Simulation summary

B1 MgO, substitutional vanadium impurity at the Mg site, ground-state structure at each charge state q by DD-r²SCAN (remark: not checked against measurements) -> relaxation volume at charge +2, Fermi level at the top of the valence band 1.6 Å^3, Ω_rel for q = +2 with E_F at the conduction-band minimum 22.4 Å^3
w-AlN, Mg–S defect pair (Mg_Al–S_N), ground-state structure at each charge state q by r²SCAN (remark: not checked against measurements) -> Ω_rel at q = 0 16.2 Å^3, rate of change of formation energy with (001) in-plane biaxial tensile strain at charge 0 -367 meV/%, strain coefficient of the formation energy for uniaxial stress along [100], tension positive, charge state q = 0 -131 meV/%
α-Al2O3 (space group R-3c, #167), Ga–Zr defect pair (Ga_Al–Zr_Al), ground-state structure at each charge state q by DD-r²SCAN (remark: not checked against measurements) -> relaxation volume at charge -1, Fermi level at the top of the valence band 21.5 Å^3, Ω_rel for q = -1 with E_F at the conduction-band minimum 13.5 Å^3, formation energy shift per percent of tensile biaxial (001) strain, q = -1, at E_F = E_V -773 meV/%, formation energy change per unit tensile strain under [100] uniaxial stress, q = -1, E_F at the valence band maximum -273 meV/%
c-BAs, Zr at an interstitial site, ground-state configuration along the migration path by r²SCAN (remark: not checked against measurements) -> Ω_rel at q = 0 29.8 Å^3
4H-SiC (space group P63mc), Sc on Si's site next to interstitial F, in its lowest form at each charge by DD-r²SCAN (remark: not checked against measurements) -> relaxation volume at charge -2, Fermi level at the top of the valence band 18.0 Å^3, Ω_rel for q = -2 with E_F at the conduction-band minimum 17.1 Å^3, formation energy shift per percent of tensile biaxial (001) strain, q = -2, at E_F = E_V -495 meV/%, minimum ∂E_form/∂ε over orientations, uniaxial tension along [100] with lateral relaxation, charge state -2, Fermi level at E_v -244 meV/%, strain coefficient of the formation energy (tension positive) for uniaxial loading along [100] with free lateral relaxation, most positive over orientations, charge -2, Fermi level at E_V -174 meV/%
diamond cubic Si (space group Fd-3m, #227), Bi–Te defect pair (Bi_Si–Te_Si), ground-state structure at each charge state q by HSE06 -> Ω_rel at q = 0 24.6 Å^3, rate of change of formation energy with (001) in-plane biaxial tensile strain at charge 0 -189 meV/%, rate of change of the formation energy with uniaxial-stress tensile strain along [110], q = 0, lowest value over orientations -103 meV/%, dE_f/dε for uniaxial stress ∥ [110] (ε > 0 in tension, q = 0, max. over orientations) -74 meV/%
monoclinic ZrO2 (space group P21/c), interstitial vanadium (V, which isn't a vacancy), in the lowest form on its migration path by r²SCAN (remark: a rival form or path lies close; not checked against measurements) -> relaxation volume at charge +2, Fermi level at the top of the valence band 6.6 Å^3, Ω_rel for q = +2 with E_F at the conduction-band minimum 6.9 Å^3
m-HfO2, In–N defect pair (In_Hf–N_O), ground-state structure at each charge state q by r²SCAN (remark: not checked against measurements) -> relaxation volume at charge +1, Fermi level at the top of the valence band 5.5 Å^3, Ω_rel for q = +1 with E_F at the conduction-band minimum 6.4 Å^3
CaF2 (space group Fm-3m, #225), Sn at an interstitial site, ground-state configuration along the migration path by r²SCAN (remark: depends on the cell's size; a rival form or path lies close; not checked against measurements) -> Ω_rel at q = 0 32.5 Å^3
beta-Ga2O3 (space group C2/m), C on O's site next to interstitial Ga, in its lowest form at each charge by HSE06 (remark: not checked against measurements) -> relaxation volume at charge +1, Fermi level at the top of the valence band 21.4 Å^3, Ω_rel for q = +1 with E_F at the conduction-band minimum 28.8 Å^3, formation energy shift per percent of tensile biaxial (001) strain, q = +1, at E_F = E_V -304 meV/%, formation energy change per unit tensile strain under [100] uniaxial stress, q = +1, E_F at the valence band maximum -140 meV/%
TaN (space group P-62m), He migration by the interstitial mechanism, at the highest saddle for diffusion along [001], He next to 3 Ta and 3 N by r²SCAN (remark: rough, from a coarse k-mesh) -> trace of the relaxation volume tensor 4.8 Å^3
wurtzite GaN (space group P6_3mc, #186), Fe–Mg defect pair (Fe_Ga–Mg_Ga), ground-state structure at each charge state q by DD-r²SCAN (remark: not checked against measurements) -> relaxation volume at charge -1, Fermi level at the top of the valence band 4.1 Å^3, Ω_rel for q = -1 with E_F at the conduction-band minimum -1.9 Å^3, formation energy shift per percent of tensile biaxial (001) strain, q = -1, at E_F = E_V -76 meV/%, formation energy change per unit tensile strain under [100] uniaxial stress, q = -1, E_F at the valence band maximum -26 meV/%
zinc-blende AlAs (space group F-43m, #216), substitutional Ti impurity at the Al site, ground-state structure at each charge state q by HSE06 (remark: not checked against measurements) -> Ω_rel at q = 0 5.9 Å^3, minimum dE_f/dε over defect orientations for biaxial tensile strain in the (001) plane, charge state 0 -38 meV/%, (dE_f/dε_∥)_max over orientations, (001) biaxial strain, tension positive, q = 0 -11 meV/%, rate of change of the formation energy with uniaxial-stress tensile strain along [110], q = 0, lowest value over orientations -19 meV/%, dE_f/dε for uniaxial stress ∥ [110] (ε > 0 in tension, q = 0, max. over orientations) -6 meV/%
B4 ZnO, Pt at an interstitial site, ground-state configuration along the migration path by HSE06 (remark: a rival form or path lies close; not checked against measurements) -> relaxation volume at charge +1, Fermi level at the top of the valence band 22.8 Å^3, Ω_rel for q = +1 with E_F at the conduction-band minimum 25.4 Å^3
diamond-cubic Ge (space group Fd-3m, #227), C–N defect pair (C_Ge–N_Ge), ground-state structure at each charge state q by DD-r²SCAN -> Ω_rel at q = 0 -35.7 Å^3, rate of change of formation energy with (001) in-plane biaxial tensile strain at charge 0 214 meV/%, rate of change of the formation energy with uniaxial-stress tensile strain along [110], q = 0, lowest value over orientations 20 meV/%, dE_f/dε for uniaxial stress ∥ [110] (ε > 0 in tension, q = 0, max. over orientations) 189 meV/%
C-type Y2O3, Ca–vacancy defect pair (Ca_Y–V_O), ground-state structure at each charge state q by HSE06 (remark: not checked against measurements) -> relaxation volume at charge +1, Fermi level at the top of the valence band 3.7 Å^3, Ω_rel for q = +1 with E_F at the conduction-band minimum 8.4 Å^3, lowest (most negative or least positive) strain derivative of the formation energy among defect orientations, (001) biaxial tension, charge state +1, Fermi level at the valence band maximum -52 meV/%, maximum dE_f/dε over defect orientations for biaxial tensile strain in the (001) plane, q = +1, E_F at the VBM -19 meV/%, minimum ∂E_form/∂ε over orientations, uniaxial tension along [110] with lateral relaxation, charge state +1, Fermi level at E_v -30 meV/%, strain coefficient of the formation energy (tension positive) for uniaxial loading along [110] with free lateral relaxation, most positive over orientations, charge +1, Fermi level at E_V 2 meV/%
zinc-blende GaP (space group F-43m, #216), S at an interstitial site, ground-state configuration along the migration path by PBEsol (remark: not checked against measurements) -> Ω_rel at q = 0 20.3 Å^3
quartz (SiO2) (space group P3_221, #154), Ga–S defect pair (Ga_Si–S_O), ground-state structure at each charge state q by HSE06 (remark: depends on the cell's size; not checked against measurements) -> relaxation volume at charge +1, Fermi level at the top of the valence band -18.1 Å^3, Ω_rel for q = +1 with E_F at the conduction-band minimum -1.2 Å^3, formation energy shift per percent of tensile biaxial (001) strain, q = +1, at E_F = E_V 15 meV/%, minimum ∂E_form/∂ε over orientations, uniaxial tension along [100] with lateral relaxation, charge state +1, Fermi level at E_v -53 meV/%, strain coefficient of the formation energy (tension positive) for uniaxial loading along [100] with free lateral relaxation, most positive over orientations, charge +1, Fermi level at E_V 45 meV/%
rhombohedral LaAlO3, N–H defect pair (N_O–H_i), ground-state structure at each charge state q by DD-r²SCAN (remark: rough, as the host's stress is far from linear; the pair may not be bound; not checked against measurements) -> relaxation volume at charge -2, Fermi level at the top of the valence band 9.8 Å^3, Ω_rel for q = -2 with E_F at the conduction-band minimum 12.5 Å^3, formation energy shift per percent of tensile biaxial (001) strain, q = -2, at E_F = E_V -118 meV/%, minimum ∂E_form/∂ε over orientations, uniaxial tension along [100] with lateral relaxation, charge state -2, Fermi level at E_v -118 meV/%, strain coefficient of the formation energy (tension positive) for uniaxial loading along [100] with free lateral relaxation, most positive over orientations, charge -2, Fermi level at E_V 30 meV/%
α-quartz GeO2 (space group P3121), Hf on Ge's site next to a vacancy of Ge, in its lowest form at each charge by HSE06 (remark: depends on the cell's size; not checked against measurements) -> relaxation volume at charge -1, Fermi level at the top of the valence band 1.8 Å^3, Ω_rel for q = -1 with E_F at the conduction-band minimum -7.2 Å^3
Ag (space group Fm-3m, #225), P on Ag's site at the coherent twin boundary on (111) by r²SCAN (VASP) -> ΔV_rel at a site remote from the fault plane -6.3 Å^3